Simulation summary

| Formula | Symmetry | Method | Result |
|---|---|---|---|
| AlZr3Hf3Sb2 | No. 189 | r²SCAN | density of states at the Fermi level with spin-orbit coupling 0.27 per eV per atom |
| AlNbTa14 | No. 65 | r²SCAN | density of states at the Fermi level with spin-orbit coupling 1.13 per eV per atom; E_coh (SOC) 7.23 eV atom⁻¹ |